DFT results

compound & space group & system & theory & result \\
\hline
AgCuAl & Imm2 & at 3 GPa & DFT (r2SCAN) & density of states within about 0.2 eV of the Fermi level 0.204 states/eV per atom; mean Fermi velocity 11.79 10⁵ m/s \\
FePt$_2$Ni & P4/mmm & - & DFT (PBEsol) & density of states within about 0.2 eV of the Fermi level 0.793 states/eV per atom; mean Fermi velocity 3.524 10⁵ m/s; spin polarisation near the Fermi level -54.74 %; largest spin moment on one atom 3.251 μB \\
TiNb$_3$Co$_4$ & P4/mmm & -1% (001) biaxial strain & DFT (PBE) & density of states within about 0.2 eV of the Fermi level 0.926 states/eV per atom; spin polarisation near the Fermi level 37.55 %; largest spin moment on one atom 1.304 μB; energy relative to the unstrained cell 2.381 meV/atom; mean in-plane stress, positive in tension -2.441 GPa \\
Fe$_2$CoPt$_2$Ir$_3$ & Pmm2 & - & DFT (PBEsol) & density of states within about 0.2 eV of the Fermi level 1.011 states/eV per atom; spin polarisation near the Fermi level 11.30 %; largest spin moment on one atom 2.962 μB \\